Calculated properties

Task: estimate the GW (G₀W₀@PBE) result for zinc-blende beryllium telluride (biaxial ε∥ = +2.4%, (110) plane).
Answer: theoretical lowest direct band-gap energy E_dir 4.293 eV
When unstrained BeTe (zinc blende, F-43m) is measured, the smallest direct gap is 4.1 eV (300 K, optical reflection).